First-principles data

* single Mo adatom on the Cu_0.75Ga_0.25 top layer of Cu(100): DFT-PBEsol (remark: not checked against measurements; the adatom is metastable, as it's lower once it enters or rearranges the surface; the added element's arrangement is assumed) ΔE_hop, easy direction 0.630 eV, E_exch, barrier for swapping with a top-layer atom 0.471 eV